First-principles data

[r2SCAN+rVV10 shifted to the HSE06 gap] AuCeBaSe2S (Cmcm): theoretical absorption onset relative to the band gap = 0.47 eV, direct absorption edge (α = 10 μm⁻¹) = 3.94 eV, direct-transition absorption coefficient α(589 nm) = 0.00 per μm, maximum theoretical PV efficiency for a 0.5-micrometer-thick absorber (direct absorption only) = 6.7 %